ωB97X-D3(BJ) predicts that gaseous Mo(C6H6) (name: (benzene)molybdenum) has a Hirshfeld charge of the molybdenum atom of 0.41 e and a Hirshfeld charge on the benzene ligand of -0.41 e.